Crystal, System, Theory, Remark, Result
SiH4 on Ni(111), -, detailed balance with unit sticking on r²SCAN+rVV10//rev-vdW-DF2, "the same calculation in rev-vdW-DF2 missed its lab check on binding energies; some starts fell apart, so it may be short-lived", log10 of the desorption rate constant in s⁻¹ (200 °C) -8.5; log10 of the desorption rate constant in s⁻¹ (300 °C) -4.5; log10 of the desorption rate constant in s⁻¹ (400 °C) -1.7
an O vacancy holding two H in amorphous In-Zn oxide (In:Zn = 1:3), -, HSE06, a learned potential made the glass; not checked against measurements; in r2SCAN it would probably ionise first at some sites; a larger cell would probably lower r2SCAN's barrier at some sites, "standard deviation over sites of the lowest single-hop barrier (charge 0, from two H on metals to one H on metal and a hydroxyl) 0.32 eV"
bare Pt(111), "ordered monolayer of the thiol C6H6S (R-SH → RS* + ½ H2, R = phenyl), 3.75 molecules per nm², 1 per cell", rev-vdW-DF2, not checked against measurements, "reaction energy per molecule (from the uncoated surface and the gas, negative if favourable) -1.79 eV; reaction energy per area (from the uncoated surface and the gas, negative if favourable) -6.7 eV/nm²; work function of the uncoated surface 5.98 eV"
wurtzite Al0.67Sc0.33N(0001) capacitor with Ti(0001) electrodes under short-circuit boundary conditions, "8 cation layers thick, ordered alloy with zigzag minority-cation chains, hcp Ti strained to match the film, single domain", r²SCAN+rVV10, the same calculation in HSE06 missed its lab check; an electrode reconstructed; an interface reacted, electron barrier (interface that the polarization points away from) 0.85 eV; electron barrier (interface that the polarization points toward) 1.13 eV; hole barrier (interface that the polarization points away from) 2.39 eV; hole barrier (interface that the polarization points toward) 2.11 eV